DFT-LDA gives a ScHf5N5(201) slab (space group C2/m, #12) a surface formation energy of 2.39 J m-2.
r2SCAN meta-GGA gives Ac3Cd2In3 (space group Cmcm, #63) a magnetic moment per atom of 0.00 μB/atom.